Crystal  Symmetry  System  Functional  Remark  Result
GeSiN$_2$O  Cc  F on the O site, site fraction 1/6  PBEsol  -  lattice constant a 9.382 angstrom; b lattice parameter 5.662 angstrom; c-axis length 5.004 angstrom; average distance from the impurity site to the 2 nearest atoms 2.056 angstrom; change in average atomic volume 2.054 %
V2HfSi  Fm-3m  -  PBEsol  doubtful  formation energy from the elements -0.19 eV per atom